First-principles data

r2SCAN+rVV10 gives rhombohedral copper monotelluride (R3m) a calculated energy gap of 0.00 eV.

r2SCAN+rVV10 gives SrSnBi2 (P4/mmm) a calculated energy gap of 0.00 eV.

HSE06 gives cubic Zn₃Si₇P₆ (I-43m) a calculated energy gap of 1.61 eV.

r2SCANh predicts that tetragonal Mg₁₁As₄Se₅ (I-4m2) has a calculated energy gap of 2.41 eV.

HSE06 predicts that rhombohedral ordered BSe₀.₄S₀.₆ (R-3m) has a calculated energy gap of 2.65 eV.

HSE06 predicts that Zn2GaO2(BO3) (Pbam) has a calculated energy gap of 4.45 eV.

r²SCAN predicts that trigonal rubidium vanadium oxide Rb₄V₂O₇ (P-3m1) has a calculated energy gap of 3.82 eV.

G0W0 with spin-orbit coupling gives ZnGa2Se2S2 (P-42m) a calculated energy gap of 2.84 eV.

HSE06 predicts that monoclinic DyICl₂ (C2/m) (remark: 4f levels left out) has a calculated energy gap of 4.39 eV.

HSE06 predicts that trigonal strontium zinc fluoride SrZn₂F₆ (P-31m) has a calculated energy gap of 7.13 eV.

HSE06 predicts that monoclinic LaSb₃O₉ (P2₁/m) has a calculated energy gap of 3.31 eV.

r²SCAN gives triclinic LiZn₆NbMo₁₆O₅₆ (P1) a calculated energy gap of 0.72 eV.